Benchmark for CaF2 (Fm-3m)

### Poisson's ratio
| source | value | notes |
|---|---|---|
| r2SCAN | 0.288 | calculated |
| r2SCAN+D4 | 0.288 | calculated |
| PBE0 | 0.285 | calculated |
| LDA | 0.298 | calculated |
| SCAN | 0.292 | calculated |
| vdW-DF3-opt2 | 0.289 | calculated |
| HSE06 | 0.285 | calculated |
| OFR2 | 0.292 | calculated |
| BEEF-vdW | 0.281 | calculated |
| PBE | 0.29 | calculated |
| RPBE | 0.289 | calculated |
| LAK | 0.292 | calculated |
| AM05 | 0.287 | calculated |
| PBEsol | 0.292 | calculated |
| lab | 0.283 | fluorite, 298 K, Hill average of single-crystal constants, pulse ultrasonic |
| lab | 0.28 | fluorite |
| lab | 0.284 | fluorite, 298 K, Hill average of single-crystal constants, pulse ultrasonic |
| lab | 0.29 | fluorite |

### Transverse speed of sound
| source | value | notes |
|---|---|---|
| optB86b-vdW | 3.59 km/s | calculated |
| MS2 | 3.66 km/s | calculated |
| PBE | 3.51 km/s | calculated |
| r2SCAN+rVV10 | 3.73 km/s | calculated |
| SevenNet-0 (machine-learned potential) | 3.355 km/s | calculated |
| vdW-DF3-opt2 | 3.61 km/s | calculated |
| AM05 | 3.54 km/s | calculated |
| PBEsol | 3.601 km/s | calculated |
| WC | 3.596 km/s | calculated |
| r2SCAN+D4 | 3.72 km/s | calculated |
| LDA | 3.72 km/s | calculated |
| revTPSS | 3.62 km/s | calculated |
| rev-vdW-DF2 | 3.59 km/s | calculated |
| r2SCAN | 3.71 km/s | calculated |
| lab | 3.659 km/s | fluorite, 298 K, Hill average of single-crystal constants, pulse ultrasonic |
| lab | 3.62 km/s | fluorite, isotropic polycrystal average |
| lab | 3.665 km/s | fluorite, 295.5 K, Hill average of single-crystal constants, pulse ultrasonic |
| lab | 3.664 km/s | fluorite, 298 K, Hill average of single-crystal constants, pulse ultrasonic |

### Grüneisen parameter at 300 K
| source | value | notes |
|---|---|---|
| PET-OMAD-S (machine-learned potential) | 1.767 | calculated |
| first-order quasi-harmonic phonons in HSE06 (with r2SCAN's k-mesh correction) | 1.87 | calculated |
| r2SCAN, quasi-harmonic to first order | 1.77 | calculated |
| r2SCAN | 1.654 | calculated |
| PBE | 1.853 | calculated |
| PBEsol | 1.786 | calculated |
| a learned potential, quasi-harmonic to first order, on a structure that the potential relaxed and DFT didn't | 1.72 | calculated |
| LDA | 1.707 | calculated |
| lab | 1.68 | fluorite, thermodynamic, from thermal expansion, compressibility and specific heat |
| lab | 1.83 | - |